| formula | symmetry | theory | result |
|---|---|---|---|
| MoNb3 | #225 | r²SCAN | density 9.00 g/cm³; energy above competing phases 21 meV/atom; cohesive energy 6.29 eV/atom; states at Fermi level 1.08 per eV per atom |
| Sc2Ba2Te5 | #63 | r²SCAN | density 5.24 g/cm³; energy above competing phases 93 meV/atom; cohesive energy 4.28 eV/atom |
| V2CrO5 | #9 | r2SCAN+U | density 4.78 g/cm³; energy above competing phases -4 meV/atom |
| SiCO4 | #164 | r2SCAN+rVV10 | density 1.95 g/cm³; energy above competing phases 38 meV/atom; cohesive energy 6.17 eV/atom |